Computed values

When atomic N adsorbed on GaN(10-10), with one OH on each top Ga and one H on each top N (adsorbate density 1.01 nm^-2) is calculated with r²SCAN+rVV10 (remark: at best metastable, as a reacted form is lower in r2SCAN+rVV10; a bond of the surface opens), the shortest bond from adsorbate N to surface Ga is 1.87 angstrom and the minimum N_ads–N_surf bond length is 1.38 angstrom.